Task: estimate the r2SCAN molecular dynamics result for one impact of a neutral 75 eV Ar atom on (100)-oriented Si slab with a 2×1 reconstruction and every dimer atom singly terminated by F (incident normally, aim point 0.1 Å from the uppermost atom, F, path passing F 1.5 Å above the top at 0.11 Å and Si at the top at 0.60 Å, slab at 0 K) (remark: the slab is thin for this impact; one trajectory, not a mean).
Answer: kinetic energy of the atoms that stay (at the run's end, after 614 fs) 10.74 eV, gain in potential energy (at the run's end, after 614 fs) 27.53 eV and energy carried off by the damping that stands for the surrounding solid (at the run's end, after 614 fs) 35.90 eV